First-principles data

NiNa2F4 (space group Pbam) | PBE+U | formation energy: -2.73 eV/atom
YCaSbS (space group P4/mmm) | SevenNet-0 (machine-learned potential) | volume: 27.6 Å³/atom
InB5N5P (space group P3m1) | rVV10 | density of states within about 0.4 eV of the Fermi level: 0.155 states/eV per atom
TiAl2SrO6 (space group P4/mmm) | DFT (PBEsol) | hole mass (harmonic mean over directions): 0.627 m_e
Zr2SrPbO6 (space group Amm2) | RPBE (remark: doubtful: it includes the strain energy of another functional's geometry) | formation energy: -2.71 eV/atom
In3Au (space group I4/mmm) | DFT (PBEsol) (remark: doubtful) | mean distance to the nearest neighbour: 3.156 Å | lattice constant c: 8.936 Å
AlNbTiC (space group P-3m1), biaxially strained by -0.75% in the (0001) plane | DFT (PBEsol) | calculated band gap: 0.00 eV
Mg3ZnO4 (space group Pm-3m) | SevenNet-l3i5+D3(BJ) (machine-learned potential) | energy relative to the R-3m structure: -3.27 meV/atom